Simulation summary

Compound & Symmetry & Method & Remark & Result & experiment \\
\hline
MgV5O12 & P1 & Boltzmann equation in r2SCAN+U & without scattering by spins & ratio of the best direction's lattice thermal conductivity to the worst's at 300 K by the Boltzmann equation in r2SCAN+U 1.51; lattice thermal conductivity in its worst direction at 300 K by the Boltzmann equation in r2SCAN+U 1.83 W/(m K); mean lattice thermal conductivity in r2SCAN+U at 300 K 2.20 W/(m K) & - \\
galaxite (MnAl2O4) & - & Boltzmann equation in r2SCAN+U & without scattering by spins & ratio of the best direction's lattice thermal conductivity to the worst's at 300 K by the Boltzmann equation in r2SCAN+U 1.00; lattice thermal conductivity in its worst direction at 300 K by the Boltzmann equation in r2SCAN+U 18.74 W/(m K); mean lattice thermal conductivity at 300 K by the Boltzmann equation in r2SCAN+U 18.74 W/(m K) & - \\
Na4Cu3FeO8 & R-3m & Boltzmann equation in r2SCAN+U & without scattering by spins & ratio of the best direction's lattice thermal conductivity to the worst's at 300 K by the Boltzmann equation in r2SCAN+U 1.82; lattice thermal conductivity in its worst direction at 300 K by the Boltzmann equation in r2SCAN+U 9.57 W/(m K); mean lattice thermal conductivity in r2SCAN+U at 300 K 14.83 W/(m K) & - \\
Sr2VO(PO4)2 & Cc & Boltzmann equation in r2SCAN+U & without scattering by spins & ratio of the best direction's lattice thermal conductivity to the worst's at 300 K by the Boltzmann equation in r2SCAN+U 1.30; lattice thermal conductivity in its worst direction at 300 K by the Boltzmann equation in r2SCAN+U 1.70 W/(m K); mean lattice thermal conductivity in r2SCAN+U at 300 K 1.92 W/(m K) & - \\
Ba4Mn3O10 & Cmce & Boltzmann equation in r2SCAN+U & without scattering by spins & ratio of the best direction's lattice thermal conductivity to the worst's at 300 K by the Boltzmann equation in r2SCAN+U 1.69; lattice thermal conductivity in its worst direction at 300 K by the Boltzmann equation in r2SCAN+U 2.27 W/(m K); mean lattice thermal conductivity in r2SCAN+U at 300 K 3.00 W/(m K) & - \\
rock-salt MnO & - & Boltzmann equation in r2SCAN+U & without scattering by spins & ratio of the best direction's lattice thermal conductivity to the worst's at 300 K by the Boltzmann equation in r2SCAN+U 1.00; lattice thermal conductivity in its worst direction at 300 K by the Boltzmann equation in r2SCAN+U 14.41 W/(m K); mean lattice thermal conductivity at 300 K by the Boltzmann equation in r2SCAN+U 14.41 W/(m K); mean lattice thermal conductivity in r2SCAN+U at 300 K in grains of 20 nm 5.76 W/(m K) & thermal conductivity 0.1 W/(cm K) (single crystal, 310 K, Verneuil-grown, unannealed) \\
MnAsO4 & P21/c & Boltzmann equation in r2SCAN+U & without scattering by spins & ratio of the best direction's lattice thermal conductivity to the worst's at 300 K by the Boltzmann equation in r2SCAN+U 1.83; lattice thermal conductivity in its worst direction at 300 K by the Boltzmann equation in r2SCAN+U 2.32 W/(m K); mean lattice thermal conductivity in r2SCAN+U at 300 K 3.43 W/(m K) & - \\
Na2Cu5Si4O14 & P-1 & Boltzmann equation in r2SCAN+U & without scattering by spins & ratio of the best direction's lattice thermal conductivity to the worst's at 300 K by the Boltzmann equation in r2SCAN+U 3.89; lattice thermal conductivity in its worst direction at 300 K by the Boltzmann equation in r2SCAN+U 1.87 W/(m K); mean lattice thermal conductivity at 300 K by the Boltzmann equation in r2SCAN+U 5.27 W/(m K); mean lattice thermal conductivity in r2SCAN+U at 300 K in grains of 50 nm 3.0 W/(m K) & - \\
TiV2O4 & Fd-3m & Boltzmann equation in r2SCAN+U & without scattering by spins & ratio of the best direction's lattice thermal conductivity to the worst's at 300 K by the Boltzmann equation in r2SCAN+U 1.00; lattice thermal conductivity in its worst direction at 300 K by the Boltzmann equation in r2SCAN+U 29.85 W/(m K); mean lattice thermal conductivity in r2SCAN+U at 300 K 29.85 W/(m K) & - \\
spinel Ni2GeO4 & - & Boltzmann equation in r2SCAN+U & without scattering by spins & ratio of the best direction's lattice thermal conductivity to the worst's at 300 K by the Boltzmann equation in r2SCAN+U 1.00; lattice thermal conductivity in its worst direction at 300 K by the Boltzmann equation in r2SCAN+U 35.75 W/(m K); mean lattice thermal conductivity in r2SCAN+U at 300 K 35.8 W/(m K) & - \\
monoclinic Gd2MoO6 & - & Boltzmann equation in r2SCAN+U & without scattering by spins & ratio of the best direction's lattice thermal conductivity to the worst's at 300 K by the Boltzmann equation in r2SCAN+U 1.41; lattice thermal conductivity in its worst direction at 300 K by the Boltzmann equation in r2SCAN+U 2.33 W/(m K); mean lattice thermal conductivity at 300 K by the Boltzmann equation in r2SCAN+U 2.70 W/(m K) & - \\
tetragonal PbVO3 & - & Boltzmann equation in r2SCAN+U & without scattering by spins & ratio of the best direction's lattice thermal conductivity to the worst's at 300 K by the Boltzmann equation in r2SCAN+U 1.68; lattice thermal conductivity in its worst direction at 300 K by the Boltzmann equation in r2SCAN+U 7.83 W/(m K); mean lattice thermal conductivity in r2SCAN+U at 300 K 11.4 W/(m K) & - \\
sarcopside Fe3(PO4)2 & P21/c & Boltzmann equation in r2SCAN+U & without scattering by spins & ratio of the best direction's lattice thermal conductivity to the worst's at 300 K by the Boltzmann equation in r2SCAN+U 1.49; lattice thermal conductivity in its worst direction at 300 K by the Boltzmann equation in r2SCAN+U 3.44 W/(m K); mean lattice thermal conductivity in r2SCAN+U at 300 K 4.53 W/(m K) & - \\
pyroxene CaNiGe2O6 & - & Boltzmann equation in r2SCAN+U & without scattering by spins & ratio of the best direction's lattice thermal conductivity to the worst's at 300 K by the Boltzmann equation in r2SCAN+U 1.60; lattice thermal conductivity in its worst direction at 300 K by the Boltzmann equation in r2SCAN+U 4.61 W/(m K); mean lattice thermal conductivity at 300 K by the Boltzmann equation in r2SCAN+U 5.78 W/(m K); mean lattice thermal conductivity in r2SCAN+U at 300 K in grains of 50 nm 3.6 W/(m K) & - \\
CuCrO4 & Cmcm & Boltzmann equation in r2SCAN+U & without scattering by spins & ratio of the best direction's lattice thermal conductivity to the worst's at 300 K by the Boltzmann equation in r2SCAN+U 2.87; lattice thermal conductivity in its worst direction at 300 K by the Boltzmann equation in r2SCAN+U 2.25 W/(m K); mean lattice thermal conductivity in r2SCAN+U at 300 K 4.63 W/(m K) & - \\
FeIrO4 & I41md & Boltzmann equation in r2SCAN+U & without scattering by electrons or spins & ratio of the best direction's lattice thermal conductivity to the worst's at 300 K by the Boltzmann equation in r2SCAN+U 1.07; lattice thermal conductivity in its worst direction at 300 K by the Boltzmann equation in r2SCAN+U 17.60 W/(m K); mean lattice thermal conductivity in r2SCAN+U at 300 K 18.5 W/(m K) & - \\
Sr2CuTeO6 & I4/m & Boltzmann equation in r2SCAN+U & without scattering by spins & ratio of the best direction's lattice thermal conductivity to the worst's at 300 K by the Boltzmann equation in r2SCAN+U 1.27; lattice thermal conductivity in its worst direction at 300 K by the Boltzmann equation in r2SCAN+U 2.45 W/(m K); mean lattice thermal conductivity at 300 K by the Boltzmann equation in r2SCAN+U 2.89 W/(m K); mean lattice thermal conductivity in r2SCAN+U at 300 K in grains of 20 nm 1.8 W/(m K) & - \\
Ca2VO3 & P-3m1 & Boltzmann equation in r2SCAN+U & without scattering by spins & ratio of the best direction's lattice thermal conductivity to the worst's at 300 K by the Boltzmann equation in r2SCAN+U 1.10; lattice thermal conductivity in its worst direction at 300 K by the Boltzmann equation in r2SCAN+U 24.22 W/(m K); mean lattice thermal conductivity at 300 K by the Boltzmann equation in r2SCAN+U 25.90 W/(m K); mean lattice thermal conductivity in r2SCAN+U at 300 K in grains of 20 nm 9.54 W/(m K) & - \\
Cu2O3 & R-3c & Boltzmann equation in r2SCAN+U & without scattering by spins & ratio of the best direction's lattice thermal conductivity to the worst's at 300 K by the Boltzmann equation in r2SCAN+U 1.15; lattice thermal conductivity in its worst direction at 300 K by the Boltzmann equation in r2SCAN+U 30.66 W/(m K); mean lattice thermal conductivity at 300 K by the Boltzmann equation in r2SCAN+U 32.20 W/(m K) & - \\
Rb2Cu9CdV6O26 & Pm & Boltzmann equation in r2SCAN+U & without scattering by spins & ratio of the best direction's lattice thermal conductivity to the worst's at 300 K by the Boltzmann equation in r2SCAN+U 1.95; lattice thermal conductivity in its worst direction at 300 K by the Boltzmann equation in r2SCAN+U 0.66 W/(m K); mean lattice thermal conductivity in r2SCAN+U at 300 K 1.04 W/(m K) & - \\
BaSr2Y2Cu2PtO10 & Cm & Boltzmann equation in r2SCAN+U & without scattering by spins & ratio of the best direction's lattice thermal conductivity to the worst's at 300 K by the Boltzmann equation in r2SCAN+U 1.50; lattice thermal conductivity in its worst direction at 300 K by the Boltzmann equation in r2SCAN+U 1.72 W/(m K); mean lattice thermal conductivity at 300 K by the Boltzmann equation in r2SCAN+U 2.26 W/(m K); mean lattice thermal conductivity in r2SCAN+U at 300 K in grains of 50 nm 1.7 W/(m K) & - \\
PtVO3 & P-1 & Boltzmann equation in r2SCAN+U & without scattering by spins & ratio of the best direction's lattice thermal conductivity to the worst's at 300 K by the Boltzmann equation in r2SCAN+U 2.47; lattice thermal conductivity in its worst direction at 300 K by the Boltzmann equation in r2SCAN+U 4.63 W/(m K); mean lattice thermal conductivity at 300 K by the Boltzmann equation in r2SCAN+U 8.61 W/(m K) & - \\
Y3VO6 & R-3 & Boltzmann equation in r2SCAN+U & without scattering by spins & ratio of the best direction's lattice thermal conductivity to the worst's at 300 K by the Boltzmann equation in r2SCAN+U 1.06; lattice thermal conductivity in its worst direction at 300 K by the Boltzmann equation in r2SCAN+U 4.34 W/(m K); mean lattice thermal conductivity at 300 K by the Boltzmann equation in r2SCAN+U 4.50 W/(m K) & - \\
Bi2NiO6 & P42/mnm & Boltzmann equation in r2SCAN+U & without scattering by spins & ratio of the best direction's lattice thermal conductivity to the worst's at 300 K by the Boltzmann equation in r2SCAN+U 1.04; lattice thermal conductivity in its worst direction at 300 K by the Boltzmann equation in r2SCAN+U 10.79 W/(m K); mean lattice thermal conductivity at 300 K by the Boltzmann equation in r2SCAN+U 10.94 W/(m K); mean lattice thermal conductivity in r2SCAN+U at 300 K in grains of 20 nm 3.9 W/(m K) & - \\
InMoO3 & P-1 & Boltzmann equation in r2SCAN+U & without scattering by spins & ratio of the best direction's lattice thermal conductivity to the worst's at 300 K by the Boltzmann equation in r2SCAN+U 1.89; lattice thermal conductivity in its worst direction at 300 K by the Boltzmann equation in r2SCAN+U 3.09 W/(m K); mean lattice thermal conductivity in r2SCAN+U at 300 K 4.41 W/(m K) & - \\
Sr3CuMnO6 & C2/c & Boltzmann equation in r2SCAN+U & without scattering by spins & ratio of the best direction's lattice thermal conductivity to the worst's at 300 K by the Boltzmann equation in r2SCAN+U 1.62; lattice thermal conductivity in its worst direction at 300 K by the Boltzmann equation in r2SCAN+U 3.91 W/(m K); mean lattice thermal conductivity in r2SCAN+U at 300 K 5.08 W/(m K) & - \\
BaMn(AsO4)2 & C2/m & Boltzmann equation in r2SCAN+U & without scattering by spins & ratio of the best direction's lattice thermal conductivity to the worst's at 300 K by the Boltzmann equation in r2SCAN+U 2.41; lattice thermal conductivity in its worst direction at 300 K by the Boltzmann equation in r2SCAN+U 1.44 W/(m K); mean lattice thermal conductivity in r2SCAN+U at 300 K 2.36 W/(m K) & - \\
K2NiO2 & I4/mmm & Boltzmann equation in r2SCAN+U & without scattering by spins & ratio of the best direction's lattice thermal conductivity to the worst's at 300 K by the Boltzmann equation in r2SCAN+U 1.48; lattice thermal conductivity in its worst direction at 300 K by the Boltzmann equation in r2SCAN+U 3.27 W/(m K); mean lattice thermal conductivity in r2SCAN+U at 300 K 3.79 W/(m K) & - \\
MgNi4O8 & R-3m & Boltzmann equation in r2SCAN+U & without scattering by spins & ratio of the best direction's lattice thermal conductivity to the worst's at 300 K by the Boltzmann equation in r2SCAN+U 4.59; lattice thermal conductivity in its worst direction at 300 K by the Boltzmann equation in r2SCAN+U 9.68 W/(m K); mean lattice thermal conductivity at 300 K by the Boltzmann equation in r2SCAN+U 32.86 W/(m K) & - \\
SrCu2O3 & Cmmm & Boltzmann equation in r2SCAN+U & without scattering by spins & ratio of the best direction's lattice thermal conductivity to the worst's at 300 K by the Boltzmann equation in r2SCAN+U 2.67; lattice thermal conductivity in its worst direction at 300 K by the Boltzmann equation in r2SCAN+U 4.60 W/(m K); mean lattice thermal conductivity in r2SCAN+U at 300 K 8.43 W/(m K) & - \\
kagome-staircase Mn3V2O8 & - & Boltzmann equation in r2SCAN+U & without scattering by spins & ratio of the best direction's lattice thermal conductivity to the worst's at 300 K by the Boltzmann equation in r2SCAN+U 1.23; lattice thermal conductivity in its worst direction at 300 K by the Boltzmann equation in r2SCAN+U 3.68 W/(m K); mean lattice thermal conductivity in r2SCAN+U at 300 K 4.10 W/(m K) & - \\
Co2FeO4 & Imma & Boltzmann equation in r2SCAN+U & without scattering by spins & ratio of the best direction's lattice thermal conductivity to the worst's at 300 K by the Boltzmann equation in r2SCAN+U 1.05; lattice thermal conductivity in its worst direction at 300 K by the Boltzmann equation in r2SCAN+U 31.10 W/(m K); mean lattice thermal conductivity at 300 K by the Boltzmann equation in r2SCAN+U 31.71 W/(m K) & - \\